Calculated properties

formula & space group & functional & remark & result \\
\hline
Ba3FeSbO7 & I4mm, #107 & r2SCAN meta-GGA & - & Neel temperature 293 K; mean field temperature 676 K; Curie Weiss temperature -625 K; magnon bandwidth 75 meV; fastest magnon speed 33 km/s; slowest magnon speed 0.18 km/s \\
CuMoO4 & Cmcm & HSE06 hybrid DFT & - & sizes of the largest moments within atomic spheres (Cu) 0.78 μB \\
Ti4ZnGe7 & I-4m2, #119 & r2SCAN meta-GGA & - & states at the Fermi level 0.37 per eV per atom \\
HgTeF6 & P-31c, #163 & r2SCAN with spin–orbit coupling & - & valence spin splitting 0.00 meV; valence spin splitting coefficient α 0.00 eV Å; conduction spin splitting 0.00 meV; conduction spin splitting coefficient α 0.00 eV Å \\
Rh3SnBi2 & Cmcm, #63 & r2SCAN meta-GGA & - & states at the Fermi level 0.48 per eV per atom \\
Cd2(OH)3Cl & Pnma, #62 & r2SCAN meta-GGA & - & hole mass (along b) 1.5 m_e; hole mass (along c) 2.8 m_e; hole mass (along a) 6.5 m_e \\
SrIr2In5 & Immm, #71 & r2SCAN meta-GGA & - & field gradient Vzz (Sr) 6.36 ×10²¹ V/m²; field gradient's asymmetry (Sr) 0.20; quadrupole coupling size (Sr) 46.9 MHz; highest NQR line (Sr) 7.79 MHz \\
Rh2Pt6Zn & C2/m & r2SCAN meta-GGA & - & mean Bader basin volume (Rh) 13.8 Å³; mean Bader basin volume (Pt) 15.9 Å³; mean Bader basin volume (Zn) 9.9 Å³ \\
BaCuMg2Se4 & Cmcm, #63 & r2SCAN meta-GGA & metallic, and in good metals electrons carry most of the heat & bulk over shear modulus 2.73; longitudinal sound speed 4.00 km/s; transverse sound speed 1.99 km/s; mean sound speed 2.23 km/s; Debye temperature 231 K; minimum lattice thermal conductivity 0.54 W/(m K) \\
LiInBr2 & Pnma, #62 & r2SCAN+rVV10 & - & mean Bader charge (Li) 0.90 e; mean Bader charge (In) 0.72 e; mean Bader charge (Br) -0.81 e \\
RbBi3O4Cl2 & Amm2, #38 & r2SCAN meta-GGA & - & quadrupole coupling size (O) 4.79 MHz; highest NQR line (O) 1.43 MHz \\
SrMgCu2 & R-3m & r2SCAN meta-GGA & - & shear modulus 17.7 GPa; Young's modulus 46.8 GPa; Poisson ratio 0.32; density 4.33 g/cm³; hydrostatic bulk modulus 41.1 GPa; universal anisotropy index 0.55 \\